Calculated properties

Crystal; Symmetry; Case; Method; Enthalpy of solution of Y [eV]; Enthalpy of solution of Y at saturation [eV]; Lattice volume change per dissolved yttrium atom [Å³]
monoclinic VB3; C2/m; single yttrium impurity atom; r2SCAN; 3.23; 6.67; 13.3